Simulation summary

formula & space group & system & method & hole drift mobility perpendicular to the plane of strain (T = 300 K) [cm²/Vs] \\
\hline
ordered Si0.5Ge0.5 & P-6m2, no. 187 & biaxially strained by -0.5% in the (0001) plane & PBEsol on HSE06 bands+SOC & 2186 \\